W4SSe7 (space group P3m1), point defect S(W)^{0} (site 1 of 4), supercell size: 36 atoms by optB88-vdW → calculated gap between the highest occupied and lowest unoccupied levels 0.000 eV
Na2PtC2 (space group P-3m1), neutral Cu interstitial, 30-atom cell by r2SCAN+rVV10 → calculated gap between the highest occupied and lowest unoccupied levels 0.000 eV
Li3Sb (space group Fm-3m), point defect H(i)^{0}, supercell size: 32 atoms by HSEsol (remark: doubtful: the moment doesn't fit the electron count, so bands are partly filled on this k-mesh) → calculated gap between the highest occupied and lowest unoccupied levels 0.000 eV, total magnetization of the cell 0.748 Bohr magnetons, largest local spin magnetic moment μ_spin 0.138 Bohr magnetons
In5Sb4Bi (space group Cm), Pb substituting for In (site 1 of 5), 1 in 15 by PBE → calculated gap between the highest occupied and lowest unoccupied levels 0.000 eV
clinopyroxene CaCoSi2O6, point defect H(i)^{0}, supercell size: 40 atoms by PBEsol → calculated gap between the highest occupied and lowest unoccupied levels 0.000 eV
In3PAsSb (space group Cm), point defect Sb(As)^{0}, supercell size: 36 atoms by WC → calculated gap between the highest occupied and lowest unoccupied levels 0.000 eV
Mg2Pd3O8 (space group P6_3mc), point defect V(O)^{0} (next to 3 Pd), supercell size: 26 atoms by LDA → calculated gap between the highest occupied and lowest unoccupied levels 0.000 eV
WO3 (space group P-421m), neutral O interstitial, 32-atom cell by PBE → calculated gap between the highest occupied and lowest unoccupied levels 0.570 eV
HfSnPtSe6 (space group P3m1), point defect V(Sn)^{0}, supercell size: 36 atoms by HSE06 (remark: doubtful: the moment doesn't fit the electron count, so bands are partly filled on this k-mesh) → calculated gap between the highest occupied and lowest unoccupied levels 0.000 eV, total magnetization of the cell 3.5 Bohr magnetons, largest local spin magnetic moment μ_spin 0.379 Bohr magnetons
beta-Ge3N4 (space group P63/m), C substituting for N (site 2 of 2), 1 in 16 by HSE06@PBE → calculated gap between the highest occupied and lowest unoccupied levels 1.794 eV, total magnetization of the cell 1 Bohr magnetons, largest local spin magnetic moment μ_spin 0.243 Bohr magnetons
Mo2Se3Te (space group P3m1), Bi substituting for Se (site 3 of 3), under -1.5% of biaxial strain in the (0001) plane, 1 in 12 by PBE0 → calculated gap between the highest occupied and lowest unoccupied levels 0.000 eV
In2PAs (space group R3m), +3% biaxial strain in the (0001) plane ({111} of the parent cubic lattice) by PBE → calculated gap between the highest occupied and lowest unoccupied levels 0.053 eV
B20 CoSi, point defect Pt(Co), 1 of 16 replaced by PBEsol → calculated gap between the highest occupied and lowest unoccupied levels 0.000 eV
AgCuS (space group Cmcm), point defect Cd(Ag), 1 of 8 replaced by PBEsol+D3 → calculated gap between the highest occupied and lowest unoccupied levels 0.000 eV
Ga3Al5As4Sb4 (space group P3m1), point defect Be(Al) (site 4 of 5), 20% Be doping by PBE0 → calculated gap between the highest occupied and lowest unoccupied levels 0.000 eV
AlVC2 (space group P6_3mc), point defect H(i)^{0}, supercell size: 32 atoms by HSEsol → calculated gap between the highest occupied and lowest unoccupied levels 0.000 eV, largest local spin magnetic moment μ_spin 0.899 Bohr magnetons